Computed values

At the DFT (PBEsol) level, ordered GaSe0.25S0.75 (Pm, #6) shows a density ρ of 4.133 g/cc, an average nearest-neighbor distance ⟨dNN⟩ of 2.337 angstrom, a lattice parameter a of 5.320 angstrom, a unit-cell edge length b of 3.675 angstrom, a lattice parameter c of 9.333 angstrom and a β (conventional cell) of 90.77 degrees.
At the DFT (PBEsol) level, FeMnCdPb (P4mm, #99) shows a density ρ of 10.27 g/cc, an average nearest-neighbor distance ⟨dNN⟩ of 2.813 angstrom, a lattice parameter a of 3.416 angstrom, a lattice parameter c of 5.962 angstrom and an average nearest-neighbor distance at the 14-coordinate Mn site of 3.035 angstrom.
According to DFT (PBEsol), Nb (Fm-3m) has a density ρ of 8.544 g/cc, an average nearest-neighbor distance ⟨dNN⟩ of 2.945 angstrom, a lattice parameter a of 4.165 angstrom and an average nearest-neighbor distance at the 12-coordinate Nb site of 2.945 angstrom. Experiment gives Nb (Im-3m) a density of 8.57 g/cm³ (at STP).
According to DFT (PBEsol), HCoSe2 (Cmcm, #63) has a density ρ of 5.624 g/cc, an average nearest-neighbor distance ⟨dNN⟩ of 2.048 angstrom, a lattice parameter a of 3.553 angstrom, a unit-cell edge length b of 15.47 angstrom, a lattice parameter c of 4.682 angstrom and an average nearest-neighbor distance at the 6-coordinate Co site of 2.364 angstrom.
At the DFT (PBE) level, ScYN2 (P3m1, #156) shows a density ρ of 4.306 g/cc, an average nearest-neighbor distance ⟨dNN⟩ of 2.193 angstrom, a lattice parameter a of 3.867 angstrom, a lattice parameter c of 4.820 angstrom and an average nearest-neighbor distance at the 4-coordinate Y site of 2.268 angstrom.
According to r2SCAN meta-GGA, Li2AgBi (F-43m) (+1.5% uniaxial strain along [001]) has a density ρ of 7.038 g/cc, an average nearest-neighbor distance ⟨dNN⟩ of 2.938 angstrom, a minimum first-shell distance around Ag of 2.938 angstrom, a d_max from Ag to its first coordination shell of 2.938 angstrom and a mean transverse strain ε_trans of -0.686 %.
According to PBE+D3(BJ), Cu2Sb2Se5 (P-3m1, #164) has a density ρ of 6.639 g/cc, an average nearest-neighbor distance ⟨dNN⟩ of 2.666 angstrom, a lattice parameter a of 3.830 angstrom, a lattice parameter c of 15.07 angstrom and an average distance from the Se site to its first coordination shell of 2.650 angstrom.
According to DFT (PBE), V2CrN3 (Immm, #71) (remark: doubtful) has a density ρ of 6.146 g/cc, an average nearest-neighbor distance ⟨dNN⟩ of 2.040 angstrom, a lattice parameter a of 2.930 angstrom, a unit-cell edge length b of 4.151 angstrom, a lattice parameter c of 8.703 angstrom and an average nearest-neighbor distance at the 6-coordinate V site of 2.067 angstrom.